Computed values

When monolayer MoSe2 on Ti(0001) is calculated with r2SCAN+rVV10, the work per unit area to rigidly separate the interface is 1.86 J m⁻², the vertical separation d$_{z}$ at the interface is 2.30 angstrom, the work function Φ of the contact is 4.65 eV and the E$_{vac}$(with sheet) − E$_{vac}$(without sheet) is -0.151 eV.
We ran r2SCAN+rVV10 on the Ta$_{2}$Se/ML SnO junction and found that its work per unit area to rigidly separate the interface is 0.263 J m⁻², its vertical separation d$_{z}$ at the interface is 3.56 angstrom, its work function Φ of the contact is 3.72 eV and its E$_{vac}$(with sheet) − E$_{vac}$(without sheet) is 0.0671 eV.
We ran r2SCAN+rVV10 on monolayer α-In2Se3 (tetrahedral In down) on Pd(111) and found that its work per unit area to rigidly separate the interface is 1.14 J m⁻², its vertical separation d$_{z}$ at the interface is 2.27 angstrom, its work function Φ of the contact is 5.39 eV and its E$_{vac}$(with sheet) − E$_{vac}$(without sheet) is 0.572 eV.
When monolayer arsenene on Hf(0001) is calculated with r2SCAN+rVV10 (remark: the sheet didn't stay whole), the work per unit area to rigidly separate the interface is 3.41 J m⁻², the vertical separation d$_{z}$ at the interface is 2.25 angstrom, the work function Φ of the contact is 4.61 eV and the E$_{vac}$(with sheet) − E$_{vac}$(without sheet) is -0.0633 eV.
When the NbS$_{2}$/ML ZrSe$_{2}$ junction is calculated with r2SCAN+rVV10, the work per unit area to rigidly separate the interface is 0.271 J m⁻², the vertical separation d$_{z}$ at the interface is 3.28 angstrom, the work function Φ of the contact is 6.29 eV and the E$_{vac}$(with sheet) − E$_{vac}$(without sheet) is -0.301 eV.
When the In(101)/ML PbI$_{2}$ junction is calculated with r2SCAN+rVV10, the work per unit area to rigidly separate the interface is 0.247 J m⁻², the vertical separation d$_{z}$ at the interface is 3.57 angstrom, the work function Φ of the contact is 3.95 eV and the E$_{vac}$(with sheet) − E$_{vac}$(without sheet) is -0.0598 eV.
When the Rh(110)/ML GeS junction is calculated with r2SCAN+rVV10 (remark: the sheet didn't stay whole), the work per unit area to rigidly separate the interface is 5.11 J m⁻², the vertical separation d$_{z}$ at the interface is 1.17 angstrom, the work function Φ of the contact is 4.55 eV and the E$_{vac}$(with sheet) − E$_{vac}$(without sheet) is -0.158 eV.
When monolayer WS2 on Bi(01-12) is calculated with r2SCAN+rVV10, the work per unit area to rigidly separate the interface is 0.339 J m⁻², the vertical separation d$_{z}$ at the interface is 3.55 angstrom, the work function Φ of the contact is 4.20 eV and the E$_{vac}$(with sheet) − E$_{vac}$(without sheet) is 0.173 eV.